Calculated properties

At the GW (G0W0@PBE) level, Sc2Ni2SnTe in No. 160 (at 9 GPa) shows a computed band gap of 0.54 eV. According to HSE06@PBE, B4SbP3 in No. 215 (+1% biaxial strain in the (110) plane) has a computed band gap of 1.49 eV. According to HSE06@PBE, 3C-SiC in No. 216 (-1.5% uniaxial strain along [001]) has a computed band gap of 2.06 eV. Measurements on unstrained SiC (β, sphalerite, F-43m) find a band gap of 2.3 eV (298 K). According to PBE0, ordered Ge0.5Si0.5O2 in No. 65 has a computed band gap of 5.68 eV.